| compound | space group | case | method | remark | mean electron effective mass [m_e] |
|---|---|---|---|---|---|
| PbFCl-type bismuth(III) oxybromide | - | +2.4% biaxial strain in the (001) plane | r2SCAN | - | 0.39 |
| SrBrI | - | freestanding sheet | r2SCAN | - | 0.66 |
| ordered Cd₀.₅Mg₁.₅SnO₄ | Imm2 | - | PBEsol | - | 0.26 |
| ordered Si₂.₅Ge₀.₅N₄ | Cc | -2.4% uniaxial strain along [100], other dimensions held | r2SCAN | - | 0.52 |
| alpha-trigermanium tetranitride | - | - | LDA | - | 0.27 |
| PbAl₂ZrO₆ | P4/mmm | - | PBEsol | - | 0.68 |
| HfWO5 | I4mm | - | r²SCAN+D3(BJ) | - | 0.48 |
| CdSeMoO₆ | - | freestanding sheet, +1.5% biaxial strain in its plane | PBEsol | doubtful | 2.88 |
| Cd2SeS | P-4m2 | +2% uniaxial strain along [100] | PBE+D3(BJ) | - | 0.09 |
| ordered W₀.₅Mo₀.₅S₀.₂₅Se₁.₇₅ | Cm | +1.5% biaxial strain in the (100) plane | PBE+D3(BJ) | doubtful | 0.55 |
| MoS2 | - | sheet | PBE | - | 0.46 |
| ordered Hf₀.₅Zr₀.₂₅Ti₀.₂₅O₂ | P2 | - | PBE+U | - | 0.91 |